CdMg3Zn2O6 (space group Cm, monoclinic)
functional: DFT (LDA)
remark: doubtful: it includes the strain energy of another functional's geometry
energy of mixing from CdZn5O6 and CdMg5O6 in the Cm structure: -4.677 meV/atom

Nb2W (space group I4/mmm), (001) surface, 19.4 Å film
functional: PET-OMat-S (machine-learned potential)
surface energy: 2.28 J/m2

Zn6Se5Te (space group Cm, monoclinic), arsenic substituting for selenium (site 3 of 5), 1 of 15 replaced
functional: DFT-r2SCAN
lattice constant a: 15.07 Å
lattice constant b: 4.016 Å
lattice constant c: 9.737 Å
mean distance from the doped site to its 4 nearest neighbours: 2.385 Å
change in volume per atom: -0.232 %

AuAg2 (space group Fddd, orthorhombic), cadmium substituting for silver (next to 8 Ag and 4 Au), 1 of 16 replaced
functional: r2SCAN+SOC
density of states within about 0.4 eV of the Fermi level: 0.275 states/eV per atom

Mg3Zn8Ga (space group Cm, monoclinic), neutral zinc vacancy (site 2 of 6), 36-atom cell, μ_i = μ_i(pure element)
functional: DFT-r2SCAN
formation energy: 0.41 eV

YSc6GaN8 (space group Pmm2, orthorhombic), neutral scandium vacancy (site 3 of 6), 32-atom supercell
functional: DFT-PBEsol
remark: doubtful: the moment doesn't fit the electron count, so bands are partly filled on this k-mesh
net spin moment of the cell: 0.590 μB
largest spin moment on one atom: 0.117 μB

BaLaGeSn (space group Amm2, orthorhombic)
functional: vdW-DF3-opt2
density of states within about 0.4 eV of the Fermi level: 0.791 states/eV per atom

La3Ni4Ga2 (space group C2/m, monoclinic)
functional: DFT-PBEsol
density of states within about 0.2 eV of the Fermi level: 0.783 states/eV per atom